DFT results

## WMoS4, freestanding sheet, uniaxially strained in-plane by -1%, normal to a shortest lattice vector
r2SCAN meta-GGA results
lattice constant a: 3.192 Å
lattice constant b: 5.461 Å
mean distance to the nearest neighbour: 2.399 Å
height between the outermost atoms: 3.121 Å
shortest distance from S to its first shell of neighbours: 2.394 Å
longest distance from S to its first shell of neighbours: 2.409 Å

## SrPbTi2O6 [P4/mmm]
r2SCAN meta-GGA results
lattice constant a: 3.925 Å
lattice constant c: 7.858 Å
density: 6.673 g/cm³
mean distance to the nearest neighbour: 2.121 Å